Calculated properties

[r²SCAN+rVV10] NaTlTeCl₆ (P-31c): in-plane (ab) hole effective mass = 0.85 m_0, hole eff. mass (c direction) = 0.75 m_0
[HSE] Li2NiTiO4 (P2/m): computed smallest direct band-gap energy E_g,dir = 3.16 eV
[r²SCAN+rVV10] Cs₂Tb₂HfTe₆ (C2/m): conduction-band effective mass = 0.57 m_0
[r²SCAN] Sc₆C₂O₃N (C2/m): intensity reflection coefficient at 450 nm = 29 %, intensity reflection coefficient at 550 nm = 26 %, intensity reflection coefficient at 633 nm = 20 %, intensity reflection coefficient at 650 nm = 19 %
[r²SCAN+rVV10] C₁₂H₆O₄S₂ (P2₁/c): conduction-band effective mass = 1.50 m_0
[r²SCAN] Pd6InSb (P4/mmm): d_NN(Pd–Pd) = 2.82 Å, Pd–Sb nearest-neighbor distance = 2.82 Å, Pd–In nearest-neighbor distance = 2.83 Å
[r²SCAN] La₂Mg₄IrPd (Amm2): elastic constant C11 = 80.7 GPa, elastic constant C12 = 57.7 GPa, elastic constant C13 = 33.2 GPa, elastic constant C22 = 86.6 GPa, elastic constant C23 = 51.8 GPa, elastic constant C33 = 98.2 GPa
[r²SCAN] MgRuTeO₆ (P4₂nm): volume per atom = 10.8 A^3/atom
[r²SCAN] FrTl₂F₇ (Cmmm): computed smallest direct band-gap energy E_g,dir = 2.64 eV, computed electronic band gap E_g with SOC included = 2.37 eV, computed direct band gap with SOC = 2.61 eV
[r²SCAN+rVV10] K₂EuGeSe₅ (P2₁/c), Mössbauer signal from 151Eu nuclei: Eu isomer shift relative to EuF₃ = -12.1 mm/s, Eu quadrupole coupling constant = -9.31 mm/s, main component V_zz of the EFG tensor at Eu = -7.41 ×10²¹ V/m², asymmetry parameter η of the Eu EFG tensor = 0.53
[r²SCAN+U+rVV10 shifted to the HSE06 gap] K₃NaCr₂Br₉ (P-3m1): computed E_onset − E_g = 0.02 eV, lowest photon energy with direct absorption coefficient α_dir ≥ 10 μm⁻¹ = 0.58 eV, 589 nm absorption coefficient due to k-conserving transitions = 2.7 per μm, photovoltaic efficiency limit of a 0.5 μm film from direct optical transitions = 10.9 %
[r²SCAN] TiNb5Pt2 (P-4m2): unscreened Drude plasma energy = 2.78 eV, energy of the lowest plasmon mode = 13.82 eV, −ε′/ε″ (633 nm) = 0.16, solar-weighted absorptance of an optically thick sample = 33 %, visible transmittance T_vis at a film thickness of 10 nm = 12 %, hyperbolic window width = 0.00 eV
[r²SCAN] CaRh2P2 (P-3m1): Im ε_inter at ħω = 3 eV = 9.2, Im ε_inter at ħω = 5 eV = 4.6
[r²SCAN] YPt₄Zn₂Al (R-3m): ΔH_f = -0.90 eV atom⁻¹
[r²SCAN] SrRhGa (Pnma): density of states at the Fermi energy = 0.42 per eV per atom
[r²SCAN] CoPt₄Zn (P4/mmm): μ_Co = 2.26 μB
[r²SCAN+U shifted to the HSE06 gap] MnCr₂V₃(PO₄)₆ (P1): n(0) = 1.98, electronic dielectric constant = 3.93, n(589 nm) = 1.78, long-wavelength refractive-index anisotropy = 0.044, optical anisotropy Δn (589 nm) = 0.142, lowest photon energy with direct absorption coefficient α_dir ≥ 1 μm⁻¹ = 1.60 eV
[r²SCAN] BaGa₂Ge₂O₈ (C2/c): bulk modulus K = 74 GPa
[r²SCAN+rVV10 shifted to the HSE06 gap] C₁₂H₁₁Br₂NO₂ (P-1): real part of the refractive index at 589 nm with the electric field 22° off the a axis = 1.59, refractive index at 589 nm nearly normal to the ac plane = 1.92, principal index of refraction at λ = 589 nm with vibration direction 14° from c = 2.51
[r²SCAN] SmAgSi (P-62m): G = 52.4 GPa, elastic modulus = 132 GPa, Poisson's ratio σ = 0.25, mass per unit volume = 7.58 g/cc, bulk modulus (K) = 89.1 GPa, universal elastic anisotropy index = 0.23
[r²SCAN] Mg5Pd6Al (Immm): main component V_zz of the EFG tensor at Al = 0.26 ×10²¹ V/m², asymmetry parameter η of the Al EFG tensor = 0.81, modulus of the aluminum nuclear quadrupole coupling e²Qq/h = 0.909 MHz, highest zero-field quadrupole resonance frequency of the Al nuclei = 0.248 MHz
[r²SCAN shifted to the HSE06 gap with spin–orbit coupling] Tl₂BeSiTe₄ (I-42m): RI at 589 nm (polarization ⊥ c) = 3.68, RI at 589 nm (along c) = 4.45
[r²SCAN+U] MgV₅O₁₂ (P1): electron effective mass at 28° from the a axis = 3.6 m_0, m_e* at 29° from the (010) plane normal = 5.0 m_0, electron effective mass in a direction tilted 12 degrees from the perpendicular to the ab plane = 6.6 m_0
[r²SCAN] CoV₂S₄ (C2/m): G = 55.7 GPa, elastic modulus = 136 GPa, Poisson's ratio σ = 0.22, mass per unit volume = 4.24 g/cc, bulk modulus (K) = 79.5 GPa, universal elastic anisotropy index = 0.32
[r²SCAN] UMn2Al10 (Cmcm): magnetic moment per atom = 0.00 μ_B/atom
[r²SCAN with spin–orbit coupling] Cs₂KHTe (P4/mmm): band gap E_g including spin-orbit coupling (r2SCAN) = 1.87 eV
[r²SCAN shifted to the HSE06 gap] CaSiN₂ (calcium silicon nitride) (P2₁/c): principal index of refraction at λ = 589 nm with vibration direction 5° from c = 2.08, refractive index at 589 nm nearly normal to the bc plane = 2.09, n_b(589 nm) = 2.10
[r²SCAN] ScMgZr2 (P4/mmm): plasma energy = 2.90 eV, rms band velocity at the Fermi level = 2.38 ×10⁵ m/s, ρλ = 15.8 ×10⁻¹⁶ Ω m², plasma frequency along the direction where it is lowest = 1.81 eV, largest intraband plasma frequency = 3.31 eV, resistivity × MFP along the best axis = 12.2 ×10⁻¹⁶ Ω m²
[r²SCAN] TiTa2W3 (P4/mmm): CIE L* = 74, a* value = 3, b* = -1, CIELAB chroma = 3
[r²SCAN] La₄NiAg₃ (P4/mmm): La–Ni nearest-neighbor distance = 3.09 Å, La–Ag nearest-neighbor distance = 3.27 Å
[r²SCAN] Fe₂Pd (Fd-3m): density of states at the Fermi energy = 0.48 per eV per atom
[r²SCAN] Mn3Al (I4/mmm): ΔH_f = -0.19 eV atom⁻¹